Computed values

- Ag3CuZn12 (P4/mmm, #123): r2SCAN+rVV10 DOS within ~0.4 eV of EF 0.253 states/eV per atom
- Co4Mo4Ti7V (Amm2, #38), intermediate pair configuration: DFT-PBEsol DOS within ~0.4 eV of EF 0.828 states/eV per atom, defect–defect interaction energy (negative if attractive) 0.017 eV
- AgAl3Ti2 (R-3m, #166): DFT-PBEsol DOS within ~0.4 eV of EF 0.881 states/eV per atom, spin polarization near EF -1.25 %
- delafossite AgO2Yb: DFT-PBEsol DOS within ~0.4 eV of EF 2.905 states/eV per atom
- CuGaN2Ti4 (P-6m2, #187), Co-for-Cu substitution, 1 in every 4 substituted: GAM DOS within ~0.4 eV of EF 0.612 states/eV per atom
- PdPt3Se8 (R-3, #148): HLE17 DOS within ~0.4 eV of EF 0.660 states/eV per atom
- Cu2Mg3Y3Zn (P31m, #157), Fe-for-Cu substitution, 1 in every 6 substituted: DFT-r2SCAN DOS within ~0.4 eV of EF 0.765 states/eV per atom
- Ag2AuCa4In (R-3m, #166), Y-for-Ca substitution (14-fold site), 1 in every 16 substituted: r2SCAN+SOC DOS within ~0.4 eV of EF 0.534 states/eV per atom
- NiPd2Sc4Zn (R-3m, #166): optB88-vdW DOS within ~0.4 eV of EF 0.768 states/eV per atom
- BaRu4Sb12 (Im-3), Mn substituting for Ru, 1 in 8: DFT-r2SCAN DOS within ~0.4 eV of EF 0.457 states/eV per atom, spin polarization near EF -1.33 %, total magnetization of the cell 2.988 μB, largest local magnetic moment (spin contribution) 3.512 μB
- SrAg2Si2 (I4/mmm): DFT (LDA) DOS within ~0.4 eV of EF 0.309 states/eV per atom
- YPd3Ga4 (P4/mmm), Ag substituting for Pd (8-fold site), 16.7% Ag: DFT-r2SCAN DOS within ~0.4 eV of EF 0.438 states/eV per atom